DFT results

Q: What does DFT (PBE) give for Zn2SnGeO6 in C2/m (-2% uniaxial deformation along [001]) (remark: doubtful)?
A: The harmonic average of the effective mass of holes over crystal directions is 1.473 mₑ.

Q: What does DFT (PBE) give for TiO2 in Pnma (strained +1.5% in shear between [100] and [010])?
A: The harmonic average of the effective mass of holes over crystal directions is 2.789 mₑ, the ΔE vs. the undeformed cell is 0.252 meV/atom and the shear stress σs is 0.317 GPa.
In experiments on unstrained TiO2 (anatase, I41/amd), the hole mass is 0.8 m_e (298 K).

Q: What does DFT (PBEsol) give for GaAl3P2As2 in Pm (+2.4% uniaxial deformation along [001])?
A: The harmonic average of the effective mass of holes over crystal directions is 0.252 mₑ, the ΔE vs. the undeformed cell is 4.397 meV/atom and the uniaxial stress (+ tensile, − compressive) is 2.772 GPa.

Q: What does DFT (PBE) give for a nanosheet of NbMo2ReS8 (strained +3% along both in-plane axes)?
A: The harmonic average of the effective mass of holes over crystal directions is 3.490 mₑ, the ΔE vs. the undeformed cell is 25.44 meV/atom and the mean normal membrane stress (tension positive) is 4.317 N/m.

Q: What does optB88-vdW give for BaPbSn2O6 in Amm2 (remark: doubtful: the gap is so narrow that the bands may be inverted)?
A: The harmonic average of the effective mass of holes over crystal directions is 1.716 mₑ.

Task: estimate the DFT (PBE) result for ScGe2SbTe5 in P3m1 (+0.5% biaxial strain in the (0001) plane).
Answer: harmonic average of the effective mass of holes over crystal directions 0.125 mₑ

Q: What does r2SCAN meta-GGA give for Ba3ZrTi2O9 in P4/mmm (strained +3% in shear between [110] and [001]) (remark: doubtful)?
A: The harmonic average of the effective mass of holes over crystal directions is 1.318 mₑ.

Q: What does DFT (PBE) give for Li4SrSe2I2 in P4/mmm (-1% uniaxial strain along [110])?
A: The harmonic average of the effective mass of holes over crystal directions is 0.693 mₑ.

Task: estimate the WC result for NaTlO in P63mc (+1% biaxial strain in the (0001) plane, other dimensions held).
Answer: harmonic average of the effective mass of holes over crystal directions 1.648 mₑ

Task: estimate the DFT (PBEsol) result for AlBN2 in P3m1 (biaxially strained by +1.5% in the (0001) plane).
Answer: harmonic average of the effective mass of holes over crystal directions 0.946 mₑ, ΔE vs. the undeformed cell 6.619 meV/atom and avg. in-plane stress (+ = tension) 8.427 GPa

Task: estimate the DFT (PBE) result for SnGeSi2O8 in P3 (P = 8 GPa) (remark: doubtful).
Answer: harmonic average of the effective mass of holes over crystal directions 1.080 mₑ

Q: What does DFT (PBEsol) give for Au2BiGaO4 in P-3m1 (remark: doubtful: the gap is so narrow that the bands may be inverted)?
A: The harmonic average of the effective mass of holes over crystal directions is 0.440 mₑ.

Task: estimate the DFT-LDA result for Sn2Pb2SSe3 in Pm.
Answer: harmonic average of the effective mass of holes over crystal directions 0.359 mₑ

Task: estimate the DFT-LDA result for YSc2GaN4 in P1.
Answer: harmonic average of the effective mass of holes over crystal directions 0.355 mₑ

Q: What does DFT-LDA give for ScAlO3 in Cm (remark: doubtful: the differences between the cells may be largely numerical noise or rounding)?
A: The harmonic average of the effective mass of holes over crystal directions is 1.734 mₑ.

Task: estimate the r2SCAN meta-GGA result for LaSO in Cmce (-1.5% uniaxial deformation along [100]) (remark: doubtful).
Answer: harmonic average of the effective mass of holes over crystal directions 0.974 mₑ

Task: estimate the DFT (PBEsol) result for cubic SnTiO3 in Pm-3m.
Answer: harmonic average of the effective mass of holes over crystal directions 0.335 mₑ

Q: What does DFT (PBE) give for Zn7S2Se5 in R3m?
A: The harmonic average of the effective mass of holes over crystal directions is 0.294 mₑ.

Task: estimate the DFT-LDA result for BaSrTi2O6 in P4/mmm (biaxially strained by +1.5% in the (001) plane) (remark: doubtful).
Answer: harmonic average of the effective mass of holes over crystal directions 1.137 mₑ

Task: estimate the r2SCAN meta-GGA result for InGaAl2O6 in Cm.
Answer: harmonic average of the effective mass of holes over crystal directions 3.294 mₑ

Task: estimate the r2SCAN meta-GGA result for K2TaBiO6 in Fm-3m (remark: doubtful).
Answer: harmonic average of the effective mass of holes over crystal directions 1.425 mₑ

Task: estimate the DFT (PBEsol) result for CsKAs2F12 in P-1.
Answer: harmonic average of the effective mass of holes over crystal directions 6.304 mₑ

Task: estimate the DFT (PBEsol) result for ScGaP2O8 in P-4 (biaxially strained by +1% in the (001) plane) (remark: doubtful).
Answer: harmonic average of the effective mass of holes over crystal directions 5.444 mₑ

Task: estimate the rSCAN result for InGaN2 in P63mc (P = 6 GPa).
Answer: harmonic average of the effective mass of holes over crystal directions 0.740 mₑ

Q: What does rev-vdW-DF2 give for Hg3SO6 in P3121 (biaxially strained by +1.2% in the (0001) plane)?
A: The harmonic average of the effective mass of holes over crystal directions is 1.717 mₑ, the ΔE vs. the undeformed cell is 1.877 meV/atom and the avg. in-plane stress (+ = tension) is 1.808 GPa.

Q: What does DFT (PBE) give for HgZrN2 in R-3m (remark: doubtful: the gap is so narrow that the bands may be inverted)?
A: The harmonic average of the effective mass of holes over crystal directions is 0.567 mₑ.

Q: What does DFT (PBE) give for Pb2TiSnO6 in P4/mmm (on the lattice of Ca2TiSnO6)?
A: The harmonic average of the effective mass of holes over crystal directions is 0.430 mₑ.

Q: What does PW91+U give for a nanosheet of Cu2WS4 (+1% in-plane uniaxial strain perpendicular to the shortest lattice vector)?
A: The harmonic average of the effective mass of holes over crystal directions is 0.591 mₑ, the ΔE vs. the undeformed cell is 0.515 meV/atom and the uniaxial stress (tension positive) is 0.472 N/m.

Q: What does TASK give for K2SnCl6 in P21/c (biaxially strained by +2.4% in the (010) plane) (remark: doubtful)?
A: The harmonic average of the effective mass of holes over crystal directions is 3.514 mₑ.

Task: estimate the MS2 result for BN in F-43m (P = 3 GPa).
Answer: harmonic average of the effective mass of holes over crystal directions 0.522 mₑ

Task: estimate the PBE+D3(BJ) result for AlB5N6 in P-62m (P = 1 GPa).
Answer: harmonic average of the effective mass of holes over crystal directions 0.892 mₑ

Q: What does DFT (PBE) give for Cd2SeSO8 in Pm (biaxially strained by +1% in the (001) plane) (remark: doubtful)?
A: The harmonic average of the effective mass of holes over crystal directions is 2.132 mₑ.